formula	space group	system	method	result	measured
tetragonal AgAlSiO4	I-4, no. 82	-	PBEsol	conduction-band effective mass 0.43 m_e	-
LaAgMoWO8	I-4	-	HSE06	E_f -2.24 eV/atom	-
hexagonal YNiRh	P-6m2, no. 187	lattice parameters set to YNiCu values	PBEsol	total magnetic moment per atom 0.00 μ_B/atom	-
monoclinic Mg4Pt3AuAl2	C2, no. 5	-	PBEsol	cell volume per atom 17.5 A^3/atom	-
orthorhombic tantalum pentoxide	Cmmm, no. 65	+2% biaxial strain parallel to (001), zero out-of-plane strain	HSE06	calculated bandgap 3.57 eV	unstrained Ta2O5 (phase not stated): band gap 3.85 eV (crystalline)
trigonal Mg2Hf4CN	P-3m1, no. 164	-	HSE12s	cell volume per atom 17.8 A^3/atom	-
rhombohedral Cs2H6GeO6	R-3, no. 148	-	PBEsol	cell volume per atom 12.0 A^3/atom	-
tetragonal TiAu3	P4/mmm, no. 123	-	EAM (force field)	bulk modulus 141 GPa	-